Within a collision-limit estimate on ωB97M-V//PBE0-D3(BJ) with Lindemann falloff, the gas-phase reaction Al(CH3)ClI → AlClI + CH3 (remark: not checked against measurements) is found to have a log10(k<sub>max</sub> / s⁻¹) at 300 °C in 100 Pa N<sub>2</sub>, with k<sub>max</sub> an upper bound on the rate constant of -14.4.

the gas-phase dissociative ionization e⁻ + AlH2(NMe3) → AlH(NMe3) + H⁺ + 2 e⁻ was studied in B2GP-PLYP-D3(BJ)//ωB97X-D3(BJ) (remark: not checked against measurements), where its thermochemical onset at 0 K equals 16.09 eV.

Within harmonic transition-state theory on rev-vdW-DF2, the reaction cyclo[C(CH2CH3)(Si)CHCHCHCH]* → (EtCp)* + Si* on Ni-terminated δ-Ni2Si(100) (axes b < a < c) (remark: this method missed its lab check on barriers) is found to have a decadic logarithm of the forward rate coefficient in s⁻¹ at 200 °C of 6.0, a decadic logarithm of the forward rate coefficient in s⁻¹ at 300 °C of 7.3 and a decadic logarithm of the forward rate coefficient in s⁻¹ at 400 °C of 8.3.

Within LAK on r²SCAN geometries, an O atom (bonded to 3 In and 1 Ga; 3.92 Å from the defect) at an O vacancy (charge +2; the missing O was bonded to 3 In and 1 Ga; nearest metals In at 2.1 Å, Ga at 2.1 Å, In at 2.4 Å, In at 2.7 Å and Ga at 3.1 Å) in a-In-Ga-O (cation ratio In:Ga = 2:1) (remark: such values missed their lab check; a learned potential made the glass) is found to have a ¹⁷O quadrupolar coupling constant C_Q of -1.28 MHz.